Formula, Space group, System, Functional, Cell volume per atom [Å3/atom]
CoRu3Mo4, "I4/mmm, No. 139", -, GGA-PBEsol, 14
GaZnAgS3, "Cm, No. 8", "(001) biaxial strain, ε = -2%", PET-OMAD-S (machine-learned potential), 20
SnMnTl4F12, "R-3m, No. 166", "(0001) biaxial strain, ε = +0.5%", MACE-MPA-0 (machine-learned potential), 20
Ni2RhW, "I4/mmm, No. 139", -, GGA-PBEsol, 12
Ni2GeO4, Fd-3m, -3% uniaxial strain along [110], rigid-ion Morse (force field), 10
PtCo2, "C2/m, No. 12", spin polarization neglected, GGA-PBEsol, 12
Mo3Ta, "Immm, No. 71", uniaxial strain ∥ [001]: +2%, r²SCAN, 16
Cu4Pd4Mg, "I4/mmm, No. 139", -, r²SCAN, 14
Si5CSn4, R3m, at 3 GPa, r²SCAN, 23
V3WCN2, Imm2, -, r²SCAN, 10
ZrGeSi2O8, "P3, No. 143", -, rigid-ion Morse (force field), 20
Cu14MoV, "Imm2, No. 44", -, GGA-PBEsol, 12